{"formula": "trigonal NbWTa₂S₃Te₃Se₂", "sg": "No. 156", "case": "superlattice with a 2 + 2 repeat", "xc": "rVV10", "computed band gap [eV]": 0.00}
{"formula": "InSe", "case": "sheet, two layers, turned 180°, Se over Se", "xc": "rev-vdW-DF2", "computed band gap [eV]": 1.03}
{"formula": "SnSe₂", "case": "two-dimensional (2D) nanosheet, bilayer, 0° twist, Se over deeper-lying Se", "xc": "HSE06@PBE", "computed band gap [eV]": 1.24}
{"formula": "GaSe", "case": "sheet, two layers, turned 180°, Se over Se", "xc": "PBEsol+D3(BJ)", "computed band gap [eV]": 1.86}